| compound | system | method | remark | result |
|---|---|---|---|---|
| amorphous InGaZnO$_{4}$ (a-InGaZnO$_{4}$) | In atom (with a share of the trapped electrons; neighbours O at 2.18, 2.27, 2.35 and 2.41 Å; nearest metal Zn at 2.74 Å; 1.62 Å from the defect) at an O vacancy (charge 0; the missing O was bonded to 1 In and 3 Zn; nearest metals In at 1.6 Å, Zn at 1.8 Å, Zn at 2.2 Å, Zn at 2.6 Å and In at 3.2 Å) | LAK on r2SCAN geometries | such values missed their lab check, which had only other elements; a learned potential made the glass | ¹¹⁵In quadrupolar coupling constant C_Q -126 MHz; η$_{Q}$ 0.60 |
| SiO$_{2}$(101) (α-cristobalite, 4.9 single silanols/nm²) | band of the skeletal bend at Hf bonded to three Cl and two O (mixed with the torsion of OH bonded to Si; Hf-O stretch of OH bonded to two Hf; one mode per cell) at the reacting site after the step Hf-O-H* + HfCl4 → Hf-O-HfCl3* + HCl (earlier: HfCl4 binds at O-H and loses Cl as HCl, then H2O replaces the grafted group's Cl with OH, releasing HCl (three times)), lateral cell size 1.6 nm² | r2SCAN+rVV10 | the product may have lower forms | participation of the named motion in the band 25 % |